{"formula": "orthorhombic Rb4 S11 Ta2", "sg": "Pca21, orthorhombic", "xc": "r2SCAN+rVV10", "mean atoms-in-molecules (AIM) charge on Rb [e]": 0.84, "mean atoms-in-molecules (AIM) charge on Ta [e]": 2.12, "mean atoms-in-molecules (AIM) charge on S [e]": -0.69}
{"formula": "monoclinic Co1 Pd2 Te6", "sg": "C2/m, monoclinic", "xc": "r2SCAN+rVV10", "mean atoms-in-molecules (AIM) charge on Co [e]": 0.14, "mean atoms-in-molecules (AIM) charge on Pd [e]": -0.18, "mean atoms-in-molecules (AIM) charge on Te [e]": 0.04}
{"formula": "triclinic Fe2 Pt2 Rh7", "sg": "P-1, triclinic", "xc": "r2SCAN", "mean atoms-in-molecules (AIM) charge on Fe [e]": 0.80, "mean atoms-in-molecules (AIM) charge on Rh [e]": -0.10, "mean atoms-in-molecules (AIM) charge on Pt [e]": -0.46}
{"formula": "Cs3RbTl2F9", "sg": "P-3m1", "xc": "r2SCAN", "mean atoms-in-molecules (AIM) charge on Cs [e]": 0.92, "mean atoms-in-molecules (AIM) charge on Rb [e]": 0.90, "mean atoms-in-molecules (AIM) charge on Tl [e]": 1.64, "mean atoms-in-molecules (AIM) charge on F [e]": -0.77}
{"formula": "orthorhombic Ca1 Cu1 Sc1 Se2 Te1", "sg": "Cmcm, orthorhombic", "xc": "r2SCAN", "mean atoms-in-molecules (AIM) charge on Ca [e]": 1.51, "mean atoms-in-molecules (AIM) charge on Cu [e]": 0.19, "mean atoms-in-molecules (AIM) charge on Sc [e]": 1.77, "mean atoms-in-molecules (AIM) charge on Te [e]": -1.04, "mean atoms-in-molecules (AIM) charge on Se [e]": -1.21}
{"formula": "orthorhombic Ru1 Si1 Y1", "sg": "Pnma, orthorhombic", "xc": "r2SCAN", "mean atoms-in-molecules (AIM) charge on Y [e]": 1.63, "mean atoms-in-molecules (AIM) charge on Ru [e]": -1.27, "mean atoms-in-molecules (AIM) charge on Si [e]": -0.35}
{"formula": "hexagonal Au2 Hf3 In3", "sg": "P-62m, hexagonal", "xc": "r2SCAN", "mean atoms-in-molecules (AIM) charge on Hf [e]": 1.42, "mean atoms-in-molecules (AIM) charge on Au [e]": -1.60, "mean atoms-in-molecules (AIM) charge on In [e]": -0.35}
{"formula": "C9H11Br2NO2", "sg": "P-1", "xc": "r2SCAN+rVV10", "mean atoms-in-molecules (AIM) charge on C [e]": 0.28, "mean atoms-in-molecules (AIM) charge on H [e]": 0.10, "mean atoms-in-molecules (AIM) charge on O [e]": -1.19, "mean atoms-in-molecules (AIM) charge on N [e]": -1.03, "mean atoms-in-molecules (AIM) charge on Br [e]": -0.10}